{"compound": "In-Ga-O in the amorphous phase (In:Ga at. ratio 1:2)", "system": "H atom (neighbours Ga at 1.62 Å (which has 3 O), Ga at 1.79 Å (4 O); nearest O at 2.60 and 2.60 Å) at an O vacancy holding one H (charge -1; as H on metal; the missing O was bonded to 1 In and 3 Ga; nearest metals Ga at 1.4 Å, Ga at 2.0 Å, Ga at 2.3 Å, In at 3.1 Å and Ga at 3.3 Å)", "method": "LAK on r2SCAN geometries", "remark": "such values missed their lab check, which had only other elements; a learned potential made the glass; metals trap two of the electrons, and in HSE06 such forms are almost never as stable as charge +1", "²H quadrupole coupling constant C_Q [MHz]": 0.097, "asymmetry parameter of the nuclear quadrupole interaction": 0.10}
{"compound": "non-crystalline In–Ga–Zn oxide with [In]:[Ga]:[Zn] = 5:1:3", "system": "H atom (neighbours Zn at 1.62 Å (which has 3 O), Zn at 1.72 Å (3 O); nearest O at 2.51 and 2.53 Å) at an O vacancy holding one H (charge -1; as H on metal; the missing O was bonded to 2 In and 2 Zn; nearest metals In at 1.7 Å, In at 2.0 Å, Zn at 2.3 Å, Zn at 2.9 Å and Ga at 3.6 Å)", "method": "LAK on r2SCAN geometries", "remark": "such values missed their lab check, which had only other elements; a learned potential made the glass; it may ionize in a larger cell; metals trap two of the electrons, and in HSE06 such forms are almost never as stable as charge +1", "²H quadrupole coupling constant C_Q [MHz]": 0.059, "asymmetry parameter of the nuclear quadrupole interaction": 0.52}
{"compound": "InGaZnO4 (amorphous, quench rate = 270 K/ps)", "system": "H atom (of a hydroxyl; nearest O at 0.984 and 1.76 Å; its O has Zn at 1.97 Å (which has 4 O), Zn at 2.06 Å (4 O), Ga at 2.10 Å (5 O)) at interstitial H (charge +1; as a hydroxyl; nearest metals Zn at 2.3 Å, Zn at 2.5 Å, Ga at 2.7 Å, Ga at 3.0 Å and In at 3.0 Å)", "method": "r²SCAN", "remark": "such values missed their lab check, which had only other elements; a learned potential made the glass", "²H quadrupole coupling constant C_Q [MHz]": 0.236, "asymmetry parameter of the nuclear quadrupole interaction": 0.05}
{"compound": "Ga-Zn-O in the amorphous phase (Ga:Zn at. ratio 2:1)", "system": "H atom (neighbours Ga at 1.68 Å (which has 3 O), Ga at 1.75 Å (4 O); nearest O at 2.67 and 2.71 Å) at an O vacancy holding two H (charge +2; as one H on metal and a hydroxyl; the missing O was bonded to 2 Ga and 1 Zn; nearest metals Ga at 1.8 Å, Ga at 1.9 Å, Zn at 3.2 Å, Ga at 3.4 Å and Ga at 3.5 Å)", "method": "r²SCAN", "remark": "such values missed their lab check, which had only other elements; a learned potential made the glass", "²H quadrupole coupling constant C_Q [MHz]": 0.085, "asymmetry parameter of the nuclear quadrupole interaction": 0.10}
{"compound": "amorphous In-Ga-Zn oxide (In:Ga:Zn = 3:1:1)", "system": "H atom (neighbours Ga at 1.76 Å (which has 5 O), In at 1.88 Å (4 O); nearest O at 2.47 and 2.50 Å) at interstitial H (charge -1; as H on metal; nearest metals Ga at 1.8 Å, In at 1.9 Å, Zn at 3.0 Å, In at 3.4 Å and In at 3.4 Å)", "method": "HSE06 on r2SCAN geometries", "remark": "such values missed their lab check, which had only other elements; a learned potential made the glass; usually not the lowest form at this charge", "²H quadrupole coupling constant C_Q [MHz]": 0.063, "asymmetry parameter of the nuclear quadrupole interaction": 0.24}
{"compound": "amorphous In-Ga oxide (In:Ga = 1:1)", "system": "H atom (neighbours Ga at 1.55 Å (which has 4 O), In at 2.02 Å (6 O); nearest O at 2.23 and 2.39 Å) at interstitial H (charge -1; as H on metal; nearest metals Ga at 1.5 Å, In at 2.0 Å, In at 2.8 Å, Ga at 3.1 Å and In at 3.5 Å)", "method": "r²SCAN", "remark": "such values missed their lab check, which had only other elements; a learned potential made the glass; usually not the lowest form at this charge", "²H quadrupole coupling constant C_Q [MHz]": 0.103, "asymmetry parameter of the nuclear quadrupole interaction": 0.11}
{"compound": "non-crystalline In–Ga–Zn oxide with [In]:[Ga]:[Zn] = 3:2:1", "system": "H atom (neighbours In at 1.76 Å (which has 4 O), Zn at 2.08 Å (4 O); nearest O at 2.53 and 2.71 Å) at interstitial H (charge -1; as H on metal; nearest metals In at 1.8 Å, Zn at 2.1 Å, Ga at 2.7 Å, Zn at 3.1 Å and Ga at 3.5 Å)", "method": "LAK on r2SCAN geometries", "remark": "such values missed their lab check, which had only other elements; a learned potential made the glass; usually not the lowest form at this charge", "²H quadrupole coupling constant C_Q [MHz]": 0.061, "asymmetry parameter of the nuclear quadrupole interaction": 0.14}
{"compound": "In-Ga-O in the amorphous phase (In:Ga at. ratio 1:5)", "system": "H atom (of a hydroxyl; nearest O at 0.983 and 1.76 Å; its O has Ga at 1.83 Å (which has 4 O)) at interstitial H (charge -1; as a hydroxyl; nearest metals Ga at 2.3 Å, Ga at 2.5 Å, Ga at 2.6 Å, Ga at 2.7 Å and Ga at 2.7 Å)", "method": "LAK on r2SCAN geometries", "remark": "such values missed their lab check, which had only other elements; a learned potential made the glass; metals trap two of the electrons, and in HSE06 such forms are almost never as stable as charge +1; includes a lasting rearrangement of the glass", "²H quadrupole coupling constant C_Q [MHz]": 0.228, "asymmetry parameter of the nuclear quadrupole interaction": 0.04}
{"compound": "Ga-Zn-O in the amorphous phase (Ga:Zn at. ratio 1:2)", "system": "H atom (neighbours Zn at 1.59 Å (which has 3 O), Zn at 1.68 Å (3 O); nearest O at 2.43 and 2.61 Å) at interstitial H (charge -1; as H on metal; nearest metals Zn at 1.6 Å, Zn at 1.7 Å, Ga at 2.5 Å, Zn at 2.9 Å and Zn at 2.9 Å)", "method": "HSE06 on r2SCAN geometries", "remark": "such values missed their lab check, which had only other elements; a learned potential made the glass; usually not the lowest form at this charge; includes a lasting rearrangement of the glass", "²H quadrupole coupling constant C_Q [MHz]": 0.081, "asymmetry parameter of the nuclear quadrupole interaction": 0.34}
{"compound": "Ga-Zn-O in the amorphous phase (Ga:Zn at. ratio 5:1)", "system": "H atom (neighbours Ga at 1.53 Å (which has 3 O); nearest O at 2.49 and 2.75 Å) at an O vacancy holding one H (charge +1; as H on metal; the missing O was bonded to 3 Ga; nearest metals Ga at 1.7 Å, Ga at 2.7 Å, Ga at 2.8 Å, Ga at 3.1 Å and Ga at 3.4 Å)", "method": "HSE06 on r2SCAN geometries", "remark": "such values missed their lab check, which had only other elements; a learned potential made the glass", "²H quadrupole coupling constant C_Q [MHz]": 0.084, "asymmetry parameter of the nuclear quadrupole interaction": 0.08}
{"compound": "In-Ga-O in the amorphous phase (In:Ga at. ratio 2:1)", "system": "H atom (neighbours In at 1.85 Å (which has 5 O), In at 1.94 Å (6 O); nearest O at 2.44 and 2.57 Å) at interstitial H (charge -1; as H on metal; nearest metals In at 1.9 Å, In at 1.9 Å, Ga at 2.6 Å, In at 3.2 Å and Ga at 3.3 Å)", "method": "LAK on r2SCAN geometries", "remark": "such values missed their lab check, which had only other elements; a learned potential made the glass; usually not the lowest form at this charge; includes a lasting rearrangement of the glass", "²H quadrupole coupling constant C_Q [MHz]": 0.076, "asymmetry parameter of the nuclear quadrupole interaction": 0.07}
{"compound": "Ga-Zn-O in the amorphous phase (Ga:Zn at. ratio 1:1)", "system": "H atom (neighbours Ga at 1.56 Å (which has 3 O), Zn at 2.09 Å (4 O); nearest O at 2.52 and 2.67 Å) at interstitial H (charge -1; as H on metal; nearest metals Ga at 1.6 Å, Zn at 2.1 Å, Ga at 2.9 Å, Zn at 3.0 Å and Zn at 3.3 Å)", "method": "LAK on r2SCAN geometries", "remark": "such values missed their lab check, which had only other elements; a learned potential made the glass; usually not the lowest form at this charge", "²H quadrupole coupling constant C_Q [MHz]": 0.085, "asymmetry parameter of the nuclear quadrupole interaction": 0.05}